Simulation summary

[r²SCAN] orthorhombic TaTiN2 (Pmma): volume = 10.3 Å³/atom
[PBEsol] rhombohedral NaBe4P3 (R-3m): mean electron effective mass = 0.35 m_e
[PBEsol] Ba2BiSbO6 (C2/m), +1% uniaxial strain along [100] (remark: without LO-TO splitting): highest zone-center phonon frequency = 652 cm-1
[GW (G0W0 from r2SCAN)] tetragonal Sr2In2O5 (I-42m), lattice parameters set to Ba2In2O5 values: calculated band gap = 2.88 eV
[TM] rhombohedral Cs3PS3 (R3m), -0.75% strain applied along the [1-100] axis: volume = 32.3 Å³/atom
[PET-OMAD-S (machine-learned potential)] hexagonal SrPdSb (P-6m2), +2% strain applied along the [1-100] axis: volume = 26.3 Å³/atom
[SevenNet-0 (machine-learned potential)] orthorhombic CsAuMgTe2 (Cmme), -3% equibiaxial strain in (010): energy relative to the unstrained cell = 4.088 meV/atom, mean in-plane stress, positive in tension = -0.585 GPa
[HISS] Mg2AgGaSe4 (I-42m), +3.38% shear strain between [100] and [001]: calculated smallest direct gap = 2.872 eV
[HSE06] cubic PdV (Pm-3m): volume = 15.4 Å³/atom
[PET-OMat-S (machine-learned potential)] trigonal Ta2Nb2CN (P3m1), -1% equibiaxial strain in (11-20): lowest optical phonon at the zone centre (negative if imaginary) = 54.65 cm⁻¹
[HSE06] tetragonal La2Pd2PNO2 (P4mm) (remark: doubtful: this method may have relaxed the cell to another structure than the given one): volume = 17.4 Å³/atom
[PET-OMat-S (machine-learned potential)] Sc2CuRh3Si4 (C222): volume = 15.5 Å³/atom
[PBEsol] monoclinic Sc2V2O7 (C2/m): largest spin moment on one atom = 0.770 μB
[LDA (VWN)] tetragonal Sn2CuIn (P4/mmm): calculated band gap = 0.00 eV
[HSEsol] trigonal VTaCN (P31m): calculated band gap = 0.00 eV
[LDA] Pb2MgSSe2 (Imm2), +1.5% uniaxial strain along [100], other dimensions held: energy relative to the unstrained cell = 1.764 meV/atom, uniaxial stress, positive in tension = 1.576 GPa
[HISS] orthorhombic TiCuAl4 (Amm2): density of states within about 0.2 eV of the Fermi level = 0.203 states/eV per atom
[HSE06] hexagonal CsBrCl2 (P6_3/mmc): calculated band gap = 3.88 eV
[PBEsol] LaLu2Ag (P4mm): volume = 26.8 Å³/atom
[PBEsol] monoclinic Ta2Mo2CN3 (Pm): formation energy = -0.85 eV/atom
[DD-RSH-CAM] monoclinic KSnFI2 (P2_1/m): calculated smallest direct gap = 3.891 eV
[HSE06+D3] SrOBr (C2/m), at 6 GPa: calculated band gap = 4.50 eV
[MACE-MPA-0 (machine-learned potential)] Ca2CuAuO4 (P4/mmm): lowest optical phonon at the zone centre (negative if imaginary) = -29.95 cm⁻¹
[r²SCAN] monoclinic Zn3Sn2Te5 (C2/m): volume = 26.8 Å³/atom